Computed values

| crystal | symmetry | system | functional | highest principal lattice thermal conductivity (LTC) at 150 K from an r2SCAN phonon BTE calculation [W m⁻¹ K⁻¹] | isotopically pure average lattice thermal conductivity at 150 K (r2SCAN, BTE) [W m⁻¹ K⁻¹] | τ_4ph⁻¹/τ_tot⁻¹ for heat-carrying modes (r2SCAN-BTE, T = 150 K) [%] | MFP below which phonons contribute 50% of κ_lat at 150 K (r²SCAN, BTE) [nm] | κph,a (150 K, r2SCAN BTE) [W m⁻¹ K⁻¹] | κL along b at 150 K (r2SCAN, phonon BTE) [W m⁻¹ K⁻¹] |
|---|---|---|---|---|---|---|---|---|---|
| cubic Cs4Si4Te3Se7 | P213, No. 198 | temperature: 150 | r2SCAN+rVV10 | 0.22 | 0.23 | 8.0 | 13.8 | 0.22 | 0.22 |